First-principles data

Formula & Symmetry & Theory & Remark & Result \\
\hline
ordered In0.5Ga0.5As0.25P0.75 & P3m1, no. 156 & GFN1-xTB (tight binding) & - & average volume per atom 24 A^3/atom \\
Cs2K2Mg4Bi3Sb & I4mm & HSE06 hybrid DFT & - & theoretical band gap 1.0 eV \\
CuZnLa2 & Amm2, no. 38 & DFT (PBEsol) & - & average volume per atom 24 A^3/atom \\
PdPt3 & I4/mmm & r2SCAN meta-GGA & without LO-TO splitting & highest-frequency Γ mode without LO–TO splitting 201 cm⁻¹ \\